Calculated properties

At the GGA-PBEsol level, the (010) surface of RhPtO4 in Cmmm (6.4 Å film) shows a ⟨d<sub>NN</sub>⟩ of 1.957 Å, a separation of the film's two opposite outermost atomic planes of 5.729 Å and a smallest interatomic separation of 1.915 Å.

At the GGA-PBEsol level, the (111) surface plane of copper in No. 225 (6.2 Å thick film) shows a ⟨d<sub>NN</sub>⟩ of 2.498 Å, a separation of the film's two opposite outermost atomic planes of 4.064 Å and a smallest interatomic separation of 2.498 Å.

According to GGA-PBEsol, the (100) surface of Zr4CAs4 in I4/mmm (9.3 Å film) has a ⟨d<sub>NN</sub>⟩ of 2.451 Å, a separation of the film's two opposite outermost atomic planes of 7.866 Å and a smallest interatomic separation of 2.040 Å.

According to GGA-PBE, a film with its surfaces parallel to the (110) planes of boron monophosphide (t ≈ 11 Å, outermost P atoms replaced with Sb) has a ⟨d<sub>NN</sub>⟩ of 1.964 Å, a separation of the outermost nuclei along the surface normal of 10.81 Å and a nearest-neighbor distance between a substituted site and the rest of the film of 2.171 Å.